Calculated properties

With DFT-r2SCAN, we obtain for an O atom (bonded to 1 In and 2 Zn at 1.89 to 2.08 Å) in reduced-density amorphous InGaZnO4 (ρ = 5.24 g cm⁻³) (defect-free, quenched sample 6) (remark: such values missed their lab check; a learned potential made the glass) a NQCC C_Q for ¹⁷O of 5.29 MHz and an electric field gradient asymmetry parameter of 0.44.